Simulation summary

r2SCAN ΔSCF on r2SCAN+rVV10 geometries run on hydroxylated α-cristobalite SiO2(101) (single silanols, 4.9 OH/nm²), C atom (in C7H9MgO3; bonded to H and 2 C; C-C 1.37 to 1.44 Å) of the adsorbed product of the step O-Mg(EtCp)* + O3 → O-Mg(EtCpO3)* (earlier: Mg(EtCp)2 binds at O-H and loses EtCp as EtCpH), surface coverage 0.61 nm⁻² (remark: its lab check passed, but had no case like this; the product may have lower forms) finished: C 1s core-level binding energy (CLBE, from the surface's pre-adsorption vacuum level, aligned to one measured peak) = 290.04 eV
r2SCAN ΔSCF on r2SCAN+rVV10 geometries run on (001)-oriented monoclinic HfO2 after surface hydroxylation (7.6 × 10¹⁴ OH/cm² in bridging sites), C atom (in C3H8HfN; bonded to 3 H and C) of the adsorbed product of the step O-H* + (O)2Hf(NEtMe)2* → (O)3Hf(NEtMe)* + HNEtMe (earlier: Hf(NEtMe)4 binds at O-H and loses NEtMe as HNEtMe, then the grafted group loses NEtMe as HNEtMe to another O-H), surface coverage 0.95 nm⁻² (remark: its lab check passed, but had no case like this; the product may have lower forms) finished: C 1s core-level binding energy (CLBE, from the surface's pre-adsorption vacuum level, aligned to one measured peak) = 290.02 eV